First-principles data

CsKAu4P2 (space group I-4m2) was studied in r2SCAN with spin–orbit coupling, where its valence spin splitting equals 0.00 meV, its conduction spin splitting equals 0.00 meV and its conduction spin splitting coefficient α equals 0.29 eV Å. Within r2SCAN with spin–orbit coupling, rhombohedral BiRbS2 (space group R-3m) is found to have a valence spin splitting of 0.00 meV, a valence spin splitting coefficient α of 0.00 eV Å, a conduction spin splitting of 0.00 meV and a conduction spin splitting coefficient α of 0.00 eV Å. monoclinic YLiCsCl5 (space group C2/c) was studied in r2SCAN with spin–orbit coupling, where its valence spin splitting equals 0.00 meV, its valence spin splitting coefficient α equals 0.00 eV Å, its conduction spin splitting equals 0.00 meV and its conduction spin splitting coefficient α equals 0.00 eV Å. Ba8AsP3Br4 (space group R-3m) was studied in r2SCAN with spin–orbit coupling, where its valence spin splitting equals 0.00 meV, its valence spin splitting coefficient α equals 0.00 eV Å, its conduction spin splitting equals 0.00 meV and its conduction spin splitting coefficient α equals 0.00 eV Å. Within r2SCAN with spin–orbit coupling, double perovskite WCa3O6 is found to have a valence spin splitting of 0.00 meV, a valence spin splitting coefficient α of 0.00 eV Å, a conduction spin splitting of 0.00 meV and a conduction spin splitting coefficient α of 0.00 eV Å. Within r2SCAN with spin–orbit coupling, monoclinic GaYSrS4 (space group P21/m) is found to have a valence spin splitting of 0.00 meV, a valence spin splitting coefficient α of 0.00 eV Å, a conduction spin splitting of 0.00 meV and a conduction spin splitting coefficient α of 0.00 eV Å. monoclinic ScK3Cl6 (space group P21/c) was studied in r2SCAN with spin–orbit coupling, where its valence spin splitting equals 0.00 meV, its valence spin splitting coefficient α equals 0.00 eV Å, its conduction spin splitting equals 0.00 meV and its conduction spin splitting coefficient α equals 0.00 eV Å. Ag2HgSiTe2Se2 (space group C2) was studied in r2SCAN with spin–orbit coupling, where its valence spin splitting equals 60 meV, its valence spin splitting coefficient α equals 1.6 eV Å, its conduction spin splitting equals 15 meV and its conduction spin splitting coefficient α equals 0.82 eV Å. Within r2SCAN with spin–orbit coupling, Tl2CdGeSe4 (space group I-42m) is found to have a valence spin splitting of 0.00 meV and a conduction spin splitting of 0.00 meV. orthorhombic Li2OHAt (space group Pnma) was studied in r2SCAN with spin–orbit coupling, where its valence spin splitting equals 0.00 meV, its valence spin splitting coefficient α equals 0.00 eV Å, its conduction spin splitting equals 0.00 meV and its conduction spin splitting coefficient α equals 0.00 eV Å. Within r2SCAN with spin–orbit coupling, orthorhombic Li3IO4 (space group Pmn21) is found to have a valence spin splitting of 5 meV, a conduction spin splitting of 13 meV and a conduction spin splitting coefficient α of 0.28 eV Å. orthorhombic LuSeF (space group Pnma) was studied in r2SCAN with spin–orbit coupling, where its valence spin splitting equals 0.00 meV, its valence spin splitting coefficient α equals 0.00 eV Å, its conduction spin splitting equals 0.00 meV and its conduction spin splitting coefficient α equals 0.00 eV Å. hexagonal Ba4Ge3S9Cl2 (space group P63) was studied in r2SCAN with spin–orbit coupling, where its valence spin splitting equals 19 meV, its valence spin splitting coefficient α equals 0.08 eV Å and its conduction spin splitting equals 0.00 meV. Within r2SCAN with spin–orbit coupling, orthorhombic Ag3PTe4 (space group Pmn21) is found to have a valence spin splitting of 0.00 meV, a valence spin splitting coefficient α of 0.56 eV Å, a conduction spin splitting of 0.00 meV and a conduction spin splitting coefficient α of 0.53 eV Å. triclinic C12H16O2 (space group P-1) was studied in r2SCAN with spin–orbit coupling, where its valence spin splitting equals 0.00 meV, its valence spin splitting coefficient α equals 0.00 eV Å, its conduction spin splitting equals 0.00 meV and its conduction spin splitting coefficient α equals 0.00 eV Å. Within r2SCAN with spin–orbit coupling, C11H11ClN2O6S (space group P-1) is found to have a valence spin splitting of 0.00 meV, a valence spin splitting coefficient α of 0.00 eV Å, a conduction spin splitting of 0.00 meV and a conduction spin splitting coefficient α of 0.00 eV Å. Within r2SCAN with spin–orbit coupling, ilmenite NaSbO3 (space group R-3) is found to have a valence spin splitting of 0.00 meV, a valence spin splitting coefficient α of 0.00 eV Å, a conduction spin splitting of 0.00 meV and a conduction spin splitting coefficient α of 0.00 eV Å. Within r2SCAN with spin–orbit coupling, orthorhombic InCaCsO3 (space group Cmcm) is found to have a valence spin splitting of 0.00 meV, a valence spin splitting coefficient α of 0.00 eV Å, a conduction spin splitting of 0.00 meV and a conduction spin splitting coefficient α of 0.00 eV Å. orthorhombic InAuLa2Te5 (space group Cmc21) was studied in r2SCAN with spin–orbit coupling, where its valence spin splitting equals 0.00 meV, its valence spin splitting coefficient α equals 0.17 eV Å, its conduction spin splitting equals 30 meV and its conduction spin splitting coefficient α equals 0.79 eV Å. SrLaO2Br (space group Cmcm) was studied in r2SCAN with spin–orbit coupling, where its valence spin splitting equals 0.00 meV, its valence spin splitting coefficient α equals 0.00 eV Å, its conduction spin splitting equals 0.00 meV and its conduction spin splitting coefficient α equals 0.00 eV Å. Within r2SCAN with spin–orbit coupling, cubic BiK3Se3 (space group P213) is found to have a valence spin splitting of 18 meV, a conduction spin splitting of 0.00 meV and a conduction spin splitting coefficient α of 0.07 eV Å. orthorhombic GaOCl (space group Pmmn) was studied in r2SCAN with spin–orbit coupling, where its valence spin splitting equals 0.00 meV, its valence spin splitting coefficient α equals 0.00 eV Å, its conduction spin splitting equals 0.00 meV and its conduction spin splitting coefficient α equals 0.00 eV Å. Within r2SCAN with spin–orbit coupling, ZnS2O6F2 (space group P-3) is found to have a valence spin splitting of 0.00 meV, a valence spin splitting coefficient α of 0.00 eV Å, a conduction spin splitting of 0.00 meV and a conduction spin splitting coefficient α of 0.00 eV Å. Within r2SCAN with spin–orbit coupling, monoclinic BiSe2 (space group C2/m) is found to have a valence spin splitting of 0.00 meV, a valence spin splitting coefficient α of 0.00 eV Å, a conduction spin splitting of 0.00 meV and a conduction spin splitting coefficient α of 0.00 eV Å.